First-principles data

| formula | symmetry | functional | result |
|---|---|---|---|
| orthorhombic NaLi₃Te₂ | Pmn2₁, #31 | HSE06 | calculated bandgap energy 3.3 eV |
| orthorhombic zirconia | Pca2₁, #29 | PBE | magnetic moment per atom 0.0 μ_B/atom |